HSE06 predicts that In2Ga2P3Sb (Cmm2, no. 35) has a calculated Eg (direct) of 0.750 eV.